Calculated properties

Calculations on an O atom (bonded to 2 In, 1 Ga and 1 Zn at 1.84 to 2.35 Å) in a-InGaZnO₄ (defect-free, melt-quenched sample 7) with HSE06 on r2SCAN geometries (remark: such values missed their lab check; a learned potential made the glass) yield a ¹⁷O NMR quadrupolar coupling parameter C_Q of -2.74 MHz.